crystal  symmetry  case  theory  result  experiment
trigonal MgCd2O3(11-20) surface  P3m1  3.4-Å-thick slab  DFT-PBEsol  mean distance to the nearest neighbour 1.968 Å; distance between the film's outermost nuclei 2.068 Å; shortest distance between two atoms 1.857 Å  -
orthorhombic SnS(010) surface  Pnma  8.1-Å-thick slab  DFT (LDA)  electron affinity 4.3 eV  SnS (Pnma): electron affinity = 3.65 eV (single crystal, 300 K, XPS and IPES)
rutile VO2(001) surface  P42/mnm  7.1-Å-thick slab  WC  work function 4.8 eV  VO2 (P21/c): work function = 4.81 eV
β-Ge3N4  P63/m  N_i[0], simulation box of 28 atoms  PBE+D3  net spin moment of the cell 1 μB; largest spin moment on one atom 0.786 μB  -